First-principles data

compound & space group & theory & lowest zone-center optical phonon frequency (negative if imaginary) [cm-1] \\
\hline
As6 Ca4 Nb1 Ta1 & C2 & PET-OMat-S (machine-learned potential) & 54.54 \\